Calculated properties

normal near-interfacial Ge-Ge bond in a nitrided-GeO2-on-Ge structure ((001) orientation), 1.1 Å into the Ge from interface 2, total charge 0, reaction: among the atoms of Ge-Ge + NH3, a step that breaks Ge-N, Ge-Ge and N-H and forms Ge-H, Ge-H, Ge-O and Ge-N | HISS + transition-state theory with a kT/h prefactor (remark: one path at one site in one model; a more direct path may be much lower; an end point may not be fully relaxed; more than one step, with one saddle converged; not checked against measurements) | log10 of the ZPE-corrected reverse rate constant in s⁻¹ at 125 °C -0.3 | log10 of the ZPE-corrected reverse rate constant in s⁻¹ at 400 °C 5.3
an N vacancy near the interface of pseudomorphic Al0.25Ga0.75N on GaN(0001), 1.0 Å into the Al0.25Ga0.75N from interface 1, the Ga face, (0001), of GaN against Al0.25Ga0.75N, total charge +1, reaction: the N vacancy + H2 → 2 H on its cations | r2SCAN + transition-state theory with a kT/h prefactor (remark: one path at one site in one model; not checked against measurements) | log10 of the ZPE-corrected reverse rate constant in s⁻¹ at 125 °C -11.3 | log10 of the ZPE-corrected reverse rate constant in s⁻¹ at 400 °C -1.2
Si dangling-bond defect of the Si_2O≡Si type near the interface of HfSiO4 on Si(001), 0.6 Å into the Si from interface 2, the lower (001) face of Si against HfSiO4, total charge 0, reaction: Si• + H2S → Si-SH + H | r2SCAN+rVV10 + transition-state theory with a kT/h prefactor (remark: one path at one site in one model; the bonds that change differ from those named; the released atom ends up bonded, not free; not checked against measurements) | log10 of the ZPE-corrected reverse rate constant in s⁻¹ at 125 °C 2.8 | log10 of the ZPE-corrected reverse rate constant in s⁻¹ at 400 °C 7.2
regular O atom near the interface of amorphous SiO2 on rutile SnO2(101), 3.7 Å into the amorphous SiO2 from interface 1, total charge +1, reaction: O-H → H on another O, sought towards the channel's middle | HSE06 + transition-state theory with a kT/h prefactor (remark: one path at one site in one model; a higher saddle may be missing; not checked against measurements) | log10 of the ZPE-corrected reverse rate constant in s⁻¹ at 125 °C -1.8 | log10 of the ZPE-corrected reverse rate constant in s⁻¹ at 400 °C 4.5
regular Si-O bond near the interface of SiO2 on Si(001), 0.7 Å into the amorphous SiO2 from interface 1, total charge 0, reaction: among the atoms of Si-O + HF, a step that breaks F-H and forms Si-F and O-H | RPBE + transition-state theory with a kT/h prefactor (remark: one path at one site in one model; a more direct path may be much lower; not checked against measurements) | log10 of the ZPE-corrected reverse rate constant in s⁻¹ at 125 °C 9.0 | log10 of the ZPE-corrected reverse rate constant in s⁻¹ at 400 °C 10.8
an As dangling bond (backed by two Ga) near the interface of Al2O3 on As-terminated GaAs(001), 0.7 Å into the GaAs from interface 1, the upper As-terminated (001) face of GaAs against Al2O3, total charge 0, reaction: As-H → bare As + H on a nearby anion | HSE06 + transition-state theory with a kT/h prefactor (remark: one path at one site in one model; the atom ends bonded to another, not bare; not checked against measurements) | log10 of the ZPE-corrected reverse rate constant in s⁻¹ at 125 °C 10.2 | log10 of the ZPE-corrected reverse rate constant in s⁻¹ at 400 °C 11.5
As3≡Ga• dangling bond near the Al2O3/In0.5Ga0.5As(110) interface, 1.2 Å into the In0.5Ga0.5As from interface 1, the upper (110) face of In0.5Ga0.5As against Al2O3, total charge 0, reaction: Ga-H + H2O → Ga-OH + H2 | r2SCAN + transition-state theory with a kT/h prefactor (remark: one path at one site in one model; the products have a lower arrangement; not checked against measurements) | log10 of the ZPE-corrected reverse rate constant in s⁻¹ at 125 °C 2.2 | log10 of the ZPE-corrected reverse rate constant in s⁻¹ at 400 °C 6.8
Al2SiO5/GaN(0001) interface with a nearby oxygen vacancy, 0.8 Å into the amorphous Al2SiO5 from interface 1, the Ga face, (0001), of GaN against Al2SiO5, total charge 0, reaction: the O vacancy + H2 → 2 H on its cations | HSE06 + transition-state theory with a kT/h prefactor (remark: one path at one site in one model; not checked against measurements) | log10 of the ZPE-corrected reverse rate constant in s⁻¹ at 125 °C -1.9 | log10 of the ZPE-corrected reverse rate constant in s⁻¹ at 400 °C 4.4
Si₂Ge-back-bonded Ge dangling bond near the interface of SiO2 with strain-free Si0.25Ge0.75(001), 0.9 Å into the Si0.25Ge0.75 from interface 1, total charge 0, reaction: Ge• + H2O → Ge-OH + H | LC-ωPBE + transition-state theory with a kT/h prefactor (remark: one path at one site in one model; the released atom ends up bonded, not free; the products have a lower arrangement; not checked against measurements) | log10 of the ZPE-corrected reverse rate constant in s⁻¹ at 125 °C 6.5 | log10 of the ZPE-corrected reverse rate constant in s⁻¹ at 400 °C 9.3